DFT results

Calculations on Ba4SnP4 (#137) with r²SCAN+rVV10 yield a nearest-neighbour Sn–P distance of 2.54 Å and a nearest-neighbour Ba–P distance of 3.24 Å.
Calculations on CsRb2ZrCl8 (#10) with r²SCAN+rVV10 yield a nearest-neighbour Zr–Cl distance of 2.47 Å, a dNN(Cl–Cl) of 2.66 Å, a nearest-neighbour Rb–Cl distance of 3.16 Å and a nearest-neighbour Cs–Cl distance of 3.69 Å.
With r²SCAN, we obtain for Zr3Ti2Al4 (#12) a nearest-neighbour Ti–Al distance of 2.65 Å, a dNN(Al–Al) of 2.66 Å and a nearest-neighbour Zr–Al distance of 2.93 Å.
With r²SCAN, we obtain for Sr2Ag (#12) a dNN(Ag–Ag) of 3.01 Å and a nearest-neighbour Sr–Ag distance of 3.25 Å.
With r²SCAN, we obtain for Pt2MnAl (#139) a nearest-neighbour Pt–Al distance of 2.68 Å and a nearest-neighbour Pt–Mn distance of 2.68 Å.
Calculations on K2CdPu3O12 (#13) with r²SCAN yield a nearest-neighbour Pu–O distance of 1.76 Å, a nearest-neighbour Cd–O distance of 2.29 Å and a nearest-neighbour K–O distance of 2.60 Å.
Calculations on Ba3InBi3 (#62) with r²SCAN+rVV10 yield a nearest-neighbour In–Bi distance of 2.99 Å and a nearest-neighbour Ba–Bi distance of 3.48 Å.
Calculations on C4H2N5O6Rb (#7) with r²SCAN+rVV10 yield a nearest-neighbour Rb–O distance of 2.88 Å.